DFT results

Calculations on the (001) surface of GaNbO4 (space group P2/c) (12.4 Å film) with HSE yield a calculated smallest direct gap of 4.297 eV.
Calculations on Ge-site Ga (Ga(Ge)) in Ge2Si8TaW4 (space group No. 139) (Ga doping level: 25%) with GGA-PBEsol yield a density of states within about 0.4 eV of the Fermi level of 0.196 states/eV per atom.
Calculations on AuC2K (space group No. 131) with GGA-PBEsol yield a mean electron mass of 0.26 electron masses.
With r²SCAN, we obtain for AlNb (space group No. 129) a density of states within about 0.4 eV of the Fermi level of 0.664 states/eV per atom, a shear modulus (Hill average) of 58.08 GPa, a Young's modulus (Hill average) of 152.0 GPa, an elastic constant C11 of 185.3 GPa, an elastic constant C12 of 105.3 GPa and an elastic constant C13 of 89.44 GPa.
Calculations on a (110) film of Ga2NP (about 9 Å thick (on the ordered crystal's own axes), with Sb for the outermost P) with GGA-PBEsol yield an electron affinity of 3.82 eV.
Calculations on Hg-site In (In(Hg)) in Ag2GeHgS3Se (space group No. 8) (1-in-4 replacement) with HSE (remark: doubtful) yield a substitution energy of -0.05 eV.
Calculations on AsBiHg (space group No. 156) with PET-OMat-S (machine-learned potential) (remark: doubtful: it relaxed to a cell whose proportions differ from the given one's by over 8%) yield an energy of formation of 0.05 eV per atom.
With HISS+SOC, we obtain for a BaPPd(11-20) slab (space group No. 194) (thickness t = 6.2 Å) a work function of 2.73 eV.
Calculations on AsSSb2Te (space group No. 12) with DFT-LDA (remark: doubtful: it includes the strain energy of another functional's geometry) yield an energy of mixing from Sb2AsS2 and Sb2AsTe2 in the C2/m structure of 8.212 meV/atom.
Calculations on a Bi2CaLi2Na2(11-20) slab (space group No. 166) (thickness t = 7.4 Å) with HSE yield an electron affinity of 3.15 eV.
With HSE, we obtain for a neutral Se-on-Si antisite in KLaSiSe4 (space group P21) (28-atom cell) a calculated widest gap near the Fermi level of 1.803 eV and a calculated gap between filled and empty levels of 1.803 eV.
Calculations on an As2BaFeRh(100) slab (space group No. 119) (thickness t = 6.0 Å) with HSE12 (remark: doubtful) yield a work function of 3.35 eV.
Calculations on Cr6PdRu (space group No. 200) with GGA-PBEsol yield a volume of 12.1 Å³ per atom.
Calculations on an ordered Si0.5Sn0.5(10-10) slab (space group No. 164) (3.7 Å thick hydrogen-passivated film) with GGA-PBEsol yield a surface energy relative to the bulk and H2 molecules of 0.251 J/m².
Calculations on Mg2Ni3O8 (space group No. 12) with HSE yield a calculated widest gap near the Fermi level of 2.507 eV and a calculated gap between filled and empty levels of 2.507 eV.
With MACE-MPA-0 (machine-learned potential), we obtain for CdMg4O6Zn (space group No. 5) a shear modulus (Hill average) of 80.01 GPa, a Young's modulus (Hill average) of 202.9 GPa, a highest zone-centre vibration of the computed cell of 534.2 cm⁻¹, an energy of mixing from Mg2ZnO3 and Mg2CdO3 in the C2/c structure of 8.661 meV/atom, a Poisson's ratio (Hill average) of 0.268 and a longitudinal speed of sound in a polycrystal of 7.159 km/s.
Calculations on Al substituting for Zn (site 1 of 4) in MgZn7O8 (space group C2/m) (1 in 21) with HSE yield a calculated widest gap near the Fermi level of 2.716 eV and a calculated gap between filled and empty levels of 0.000 eV.
With DD-r2SCANH, we obtain for a neutral O vacancy (V(O)) (4-fold site) in CaO4W (space group No. 13) (supercell size: 24 atoms) (remark: doubtful) a calculated widest gap near the Fermi level of 3.099 eV.
With r²SCAN, we obtain for NO2Tl (space group No. 152) an energy of formation of -0.43 eV per atom. In experiments on NO2Tl (cubic, Pm-3m), the formation enthalpy is -142 kJ/mol, or -0.368 eV/atom (298 K).
Calculations on V6B3C (space group C2/m) with r²SCAN yield a density of 5.662 g/cm³, a mean distance to the nearest neighbour of 2.037 Å, a lattice constant a of 9.409 Å, a lattice constant b of 2.955 Å, a lattice constant c of 7.387 Å and a β of the conventional cell of 90.24 °.
With r²SCAN, we obtain for Cr-site Al (Al(Cr)) in CaCrLa2O6 (space group No. 148) (1-in-4 replacement) a lattice constant a of 5.780 Å, a lattice constant c of 13.54 Å, a mean distance from the doped site to its 6 nearest neighbours of 1.925 Å and a change in volume per atom of -0.488 %.
With PET-OMAD-S (machine-learned potential), we obtain for Se-site Te (Te(Se)) in Sb3Sc4Se (space group No. 25) (1-in-4 replacement) a substitution energy of 0.61 eV.
With HSE06+D3(BJ), we obtain for CoMnO4 (space group No. 12) a calculated widest gap near the Fermi level of 2.487 eV, a calculated gap between filled and empty levels of 2.487 eV and a largest spin moment on one atom of 2.778 μB.
Calculations on neutral Bi on the Sb site (Bi(Sb)) in a sheet of BiSbTe3 (supercell size: 20 atoms) with PBE0@PBE yield an ionization potential of 5.78 eV.